Calculated properties

| crystal | symmetry | case | functional | remark | surface energy [J m-2] |
|---|---|---|---|---|---|
| Ba2InPbP | P21/m | (010) surface, 4.7 Å film | r2SCAN+SOC | doubtful: it includes the strain energy of another functional's geometry | 0.49 |
| SrCuInSe3 | P21/m | (010) surface, 4.0 Å film | DFT-r2SCAN | - | 0.34 |
| double perovskite Ca2AlTaO6 | - | (010) slab, 8.1 Å thin film | SevenNet-l3i5 (machine-learned potential) | - | 1.32 |
| TlAt (thallium astatide) | Fm-3m, #225 | (001) slab, 10.5 Å thin film | DFT (LDA) | doubtful: it includes the strain energy of another functional's geometry | 0.14 |
| Ta2WB2 | P4/mbm, #127 | (100) slab, 15.2 Å thin film | AM05 | doubtful: it includes the strain energy of another functional's geometry | 4.21 |
| MgLa2 | P4/mmm, #123 | (110) slab, 7.9 Å thin film | HSEsol | doubtful: it includes the strain energy of another functional's geometry | 0.81 |
| CuInS2 (copper indium sulfide) | Pnma, #62 | (110) slab, 9.2 Å thin film | BLYP | doubtful: it includes the strain energy of another functional's geometry | 0.03 |
| YRhZn | P-62m, #189 | (10-10) slab, 12.2 Å thin film | MS-PBEl | doubtful: it includes the strain energy of another functional's geometry | 1.40 |
| Ga2SSeTe | Cm, #8 | (010) slab, 5.8 Å thin film | r2SCAN+D3(BJ)-ATM+SOC | doubtful: it includes the strain energy of another functional's geometry | 0.45 |
| NbNi4 | Imma | (100) surface, 7.6 Å film | DFT-r2SCAN | - | 2.50 |
| ScRh6Ga5 | Cmmm, #65 | (010) slab, 19.2 Å thin film | DFT-r2SCAN | - | 1.52 |
| Pb3Zn2S5 | C2/m, #12 | (010) slab, 8.2 Å thin film | DFT-PBEsol | - | 0.23 |
| Ga5AlN3As3 | P31m | (10-10) surface, 10.7 Å film | DFT-PBEsol | - | -0.10 |
| ZrCoGe | Pnma | (001) surface, 7.1 Å film | DFT-r2SCAN | - | 2.52 |
| Sc3Te2Se2 | C2/m | (110) surface, 11.1 Å film | HISS | doubtful: it includes the strain energy of another functional's geometry | 0.63 |
| Sr4Mg3 | I4/mmm | (101) surface, 8.1 Å film | DFT-HSE06 | doubtful: it includes the strain energy of another functional's geometry | 0.49 |
| Sc3CuO | Cmcm, #63 | (110) slab, 9.4 Å thin film | MACE-MPA-0 (machine-learned potential) | - | 1.35 |
| Sc5SeS5 | P-1, #2 | (010) slab, 16.4 Å thin film | DFT-PBEsol | - | 1.58 |
| BaCaTe4 | P4/nbm | (100) surface, 13.8 Å film | DFT-HSE06 | - | 0.36 |
| Pb4SnSe2Te3 | I4mm, #107 | (100) slab, 6.7 Å thin film | DFT-HSE06 | - | 0.36 |
| Mg3TaPd4 | P4/mmm | (110) surface, 4.1 Å film | DFT-PBEsol | - | 1.61 |
| ZrIrP | P-62m, #189 | (10-10) slab, 16.6 Å thin film | DFT-HSE06 | doubtful: it includes the strain energy of another functional's geometry | 2.15 |
| MgZrO3 (magnesium zirconate) | R-3, #148 | (0001) slab, 9.4 Å thin film | rigid-ion Morse (force field) | - | 1.52 |
| L12-ordered Au3Cu | - | (311) slab, 3.6 Å thin film | DFT-PBEsol | - | 1.22 |
| YbHg | Pm-3m, #221 | (110) slab, 15.6 Å thin film | optB86b-vdW | doubtful: it includes the strain energy of another functional's geometry | 0.93 |
| Sc4PtNi3 | R-3m | (11-20) surface, 8.9 Å film | HSE12s | doubtful: it includes the strain energy of another functional's geometry | 1.32 |
| ordered Mg0.6Hg0.4Se | I-4m2, #119 | (100) slab, 6.4 Å thin film | DFT-PBEsol | - | 0.40 |
| LuBiO4 | C2/c | (010) surface, 16.4 Å film | DFT-HSE06 | - | 1.20 |
| GaAl4N2As3 | R3m, #160 | (11-20) slab, 5.5 Å thin film | DFT-r2SCAN | doubtful: the cells may differ in a second way, such as a distortion that only some of them made, so their differences needn't come from the stated change | 0.55 |
| MgYNiCu | F-43m, #216 | (110) slab, 9.2 Å thin film | r2SCAN+rVV10 | - | 1.24 |
| CoAg2Cu3 | P-3m1, #164 | (10-10) slab, 4.6 Å thin film | EAM (force field) | - | 1.35 |
| Ta2Ni3Al | P63/mmc | (10-10) surface, 4.2 Å film | EAM (force field) | - | 2.12 |